Simulation summary

[r2SCAN+rVV10 on r2SCAN geometries] bare Pt(111), one impact of a neutral 4 eV Xe atom, incident at 45° from the normal, on a line that passes 1.37 Å from Pt at the top and 0.74 Å from Pt at the top, slab at 0 K, at the moment of the greatest force on the projectile (remark: not checked against measurements; one trajectory, not a mean): potential energy (relative to the slab at rest and the projectile far away) = 1.32 eV
[r2SCAN] clean W(100), one impact of a neutral 25 eV He atom, incident along the normal, on a line that passes 0.81 Å from W at the top and 1.67 Å from W 1.5 Å below the top, slab at 0 K, at the moment of the greatest force on the projectile (remark: not checked against measurements; one trajectory, not a mean): potential energy (relative to the slab at rest and the projectile far away) = 21.65 eV